Calculated properties

[r2SCAN+U, under hydrostatic pressure] zircon GdVO₄: bulk modulus under hydrostatic pressure = 132 GPa
[DFT (r2SCAN)] Sr₂AlSbO₆ (Fm3̄m): bulk modulus under hydrostatic pressure = 177 GPa, highest vibration at Γ, without the longitudinal shift = 822 cm⁻¹